Simulation summary

| Crystal | System | Method | Remark | Energy per atom referenced to the P3m1 structure [meV atom⁻¹] |
|---|---|---|---|---|
| wurtzite SiC | starting from the wurtzite structure | PW91 | doubtful: it includes the strain energy of another functional's geometry | 3.56 |